| Crystal | Symmetry | Functional | Formation energy [eV/atom] |
|---|---|---|---|
| PdAl3 | Pnma | PET-OMAD-S (machine-learned potential) | -0.48 |